Simulation summary

compound; space group; system; functional; remark; result
Y_i in a-SiCN:H ([H] = 21 at.%); -; charge q = +1, EF − E_VBM = Eg/2, mean of the per-cell minimum-energy sites; PBEsol on r²SCAN geometries; "not checked against measurements; the glass is a bond-switching model; the guest binds to a flaw of the glass in some cells; the glass settled further in some cells"; "solution energy (against bulk Y) -2.10 eV; solution energy (against a free Y atom) -6.71 eV"
amorphous Al2O3 with one added Au atom; -; charge q = +2, EF − E_VBM = Eg/2, mean of the per-cell minimum-energy sites; PBEsol on r²SCAN geometries; "not checked against measurements; a learned potential made the glass"; "solution energy (against bulk Au) 4.30 eV; solution energy (against a free Au atom) 0.57 eV"
Rh_i in a-SiCN:H ([H] = 21 at.%); -; charge q = -1, EF − E_VBM = Eg/2, mean of the per-cell minimum-energy sites; HSE06 on r²SCAN geometries; "not checked against measurements; the glass is a bond-switching model; the guest binds to a flaw of the glass in some cells"; solution energy (against a free Rh atom) -5.49 eV
tetragonal titanium nitride (Ti2N); P42/mnm; Cd_Ti center, Δμi ≤ 0 and vacancy E_f ≥ 0 as the only bounds on the rich limits, no limits from other compounds; r²SCAN; not checked against measurements; "solution energy (Ti-rich, Cd from bulk Cd) 4.18 eV; solution energy (N-rich, Cd from bulk Cd) 1.98 eV"
NiSi; Pnma; La on Si's site; PBEsol on r²SCAN geometries; "not checked against measurements; may not be converged with the cell's size"; solution energy (against bulk La and bulk Si) 2.78 eV
cubic hafnium nitride (HfN); Fm-3m; Bi_N center; r²SCAN; not checked against measurements; solution energy (against bulk Bi and N2) 12.46 eV
amorphous Ta2O5 with one added Sn atom; -; charge q = +2, EF − E_VBM = Eg/2, mean of the per-cell minimum-energy sites; DD-PBE0 on r²SCAN geometries; "not checked against measurements; a learned potential made the glass; the glass settled further in some cells"; solution energy (against a free Sn atom) -4.53 eV
W; Pm-3n; interstitial C, most stable site, C next to 5 W, C taken from CH4 with release of H2; r²SCAN; this method missed its lab check on heats of solution; "solution energy (without zero-point energy) 3.27 eV; solution energy (with zero-point energy) 2.71 eV"